## tetragonal SrYAsS in P4/mmm, No. 123
r²SCAN results
calculated band gap: 0.33 eV

## GaAs–AlAs alloy (6% AlAs) doped with Zn to 10^19 cm⁻³ and grown at 900 °C at anion share 0.66
r²SCAN results
remark: in holes, at the solubility limit
common logarithm of the doping limit per cubic centimetre: 20.71

## scheelite-type ZrGeO$_4$
HSE06 results
calculated band gap: 5.81 eV

## cubic NaSbF$_6$ in Fm-3m, No. 225
r²SCAN results
STH level depth: 4.31 eV
energy gain upon hole self-trapping: 1.56 eV

## tetragonal Li$_2$BN$_2$ in I4/mmm, No. 139, (103) surface
GGA-PBE results
specific surface energy: 0.06 J/m^2

## Eu2H2S in P-3m1
r²SCAN results
elongation of the equilibrium crystal shape: 1
flatness of the equilibrium crystal shape: 1.06
fractional area of the dominant set of symmetry-equivalent faces on the Wulff polyhedron: 84 %
⟨γ⟩_Wulff: 0.52 J/m^2
E$_{form}$ (5 nm NP): -1.285 eV atom⁻¹
particle sphericity from the Wulff construction: 0.84

## SmZnPO in P4/nmm
HSE06 results
remark: 4f levels left out
calculated band gap: 1.65 eV

## Li3FeO4 in Cmmm
r²SCAN+U results
calculated band gap: 0.00 eV